compound & case & theory & remark & zero-point correction to the activation barrier (from an intermediate) [eV] & zero-point correction to the apparent activation barrier, measured from the separated reactants [eV] & zero-point energy correction to the co-adsorption energy of the reactant pair before reaction [eV] & ZPE correction to the reaction energy (separated reactants → separated products) [eV] \\
\hline
amorphous SiO2 with 4.1 OH per nm² & etch step (*O)2SiF(OH) + HF(g) + H2O(g) → (*O)SiF2(OH) + *OH + H2O(g) (HF breaking the Si-O back bond, with H2O as the proton's relay), at a site where one Si atom starts bonded to F at 1.59, O at 1.59, O at 1.61, O at 1.63 Å, 1.45 nm² cell & r²SCAN+rVV10 & one patch of a glass that a learned potential made; one site of one small amorphous model; the reference surface relaxed to a lower form; the surface is metastable, as it has a lower form & -0.04 & 0.19 & 0.19 & 0.08 \\